First-principles data

an O dangling bond (backed by one Si) with added H near the interface of SiO2 on Si(001) under 1.5% biaxial tension, 5.4 Å into the amorphous SiO2 from interface 1 by hybrid DFT (HSE06) (remark: one site in one model; a lower structure may be missing; this method missed its lab check) -> binding energy (positive if bound) relative to interstitial H 5.2 Å into the amorphous SiO2 (Fermi level at the VBM of Si) 3.50 eV, binding energy (positive if bound) relative to interstitial H 5.2 Å into the amorphous SiO2 (Fermi level at mid-gap of Si) 3.50 eV, binding energy (positive if bound) relative to interstitial H 5.2 Å into the amorphous SiO2 (Fermi level at the CBM of Si) 3.50 eV